Formula & Symmetry & Theory & Lightness (L*) & a* & Colour coordinate b* & CIE 1976 a,b chroma \\
\hline
Al1 Ni8 P2 & Immm & r²SCAN & 80 & 1 & 9 & 9 \\
Sr2Pt3Cu & R-3m & r²SCAN & 80 & -2 & 5 & 6 \\
Ca3 Ir8 La1 & P3m1 & r²SCAN & 83 & 0.00 & 3 & 3 \\
Cr1 Cu7 & Fm-3m & r²SCAN & 85 & -1 & 8 & 9 \\
Cu13 Mg3 & P4mm & r²SCAN & 88 & 2 & 22 & 22 \\
Au1 Ca3 & P21/m & r²SCAN & 87 & 0.00 & 3 & 3 \\
Cu4 La1 Sr1 & Pmmm & r²SCAN & 77 & 9 & 2 & 10 \\
Sc4GaAsTe2 & P2/m & r²SCAN & 66 & 2 & -4 & 4 \\
ScMg5Pd2 & Immm & r²SCAN & 83 & 4 & 0.00 & 4 \\
V1 W8 & I4/mmm & r²SCAN & 79 & 2 & 3 & 4 \\
Au2 In1 Lu2 & P4/mbm & r²SCAN & 82 & 7 & 15 & 16 \\
Ga7 La1 Pd5 & Imm2 & r²SCAN & 79 & 1 & 5 & 5 \\
CuCoTe4 & C2/m & r²SCAN & 82 & -1 & 3 & 4 \\
Au1 Cu1 Nb1 Ti1 & P4mm & r²SCAN & 82 & -4 & 6 & 7 \\
Pt1 Zn1 Zr1 & Cmcm & r²SCAN & 76 & 3 & 5 & 6 \\
La2PdSi2 & C2/m & r²SCAN & 74 & 1 & 3 & 3 \\
Hf1 Sn1 Ta2 & P21/m & r²SCAN & 77 & 0.00 & 4 & 4 \\
La3 Pd2 Si3 & Cmcm & r²SCAN & 72 & 1 & 1 & 2 \\
C3 P1 Zr4 & P63/mmc & r²SCAN & 71 & -1 & -2 & 2 \\
Ca5 Cu2 In1 & I4/mcm & r²SCAN & 84 & -1 & 3 & 4 \\
Ge1 La2 Pd3 Si4 & P-4m2 & r²SCAN & 77 & 0.00 & 2 & 2 \\
Nb2 Ru1 & P-3m1 & r²SCAN & 86 & -1 & 3 & 3 \\
Ca3Ni3Al & Cmcm & r²SCAN & 78 & 1 & -1 & 1 \\
Au1 Li1 Sn1 & P63/mmc & r²SCAN & 85 & 0.00 & 0.00 & 0.00 \\
Fe1 Ni1 Sc1 Zr1 & P4mm & r²SCAN & 75 & 2 & 2 & 3 \\
Ca4LaIn5 & P4/mmm & r²SCAN & 82 & 2 & 2 & 3 \\
C1 Co2 Sn1 Y1 & Cmcm & r²SCAN & 76 & 0.00 & 3 & 3 \\
Ni1 Pt1 Rh1 Sc1 & Pmmm & r²SCAN & 79 & 1 & -4 & 4 \\
Au1 Ca2 Rh1 & P4/mmm & r²SCAN & 82 & 4 & 1 & 4 \\
Ca4 Cu1 Ir1 & C2/c & r²SCAN & 79 & -1 & 11 & 11 \\
B1 Ge1 Ni4 & C2/c & r²SCAN & 79 & 0.00 & 11 & 11 \\
Al7 Hf3 Pd2 & R-3m & r²SCAN & 79 & 0.00 & 2 & 2 \\